formula  symmetry  theory  volume [Å3/atom]
CdZn4Te3Se2  Cm  Stillinger-Weber (force field)  26.9
orthorhombic PdPtGe2  Pmn21  PBEsol  16.0
SrCa3Zn2W2O12  P1  PET-OMAD-S (machine-learned potential)  11.8
orthorhombic WRuO4  Cmmm  PBEsol  10.7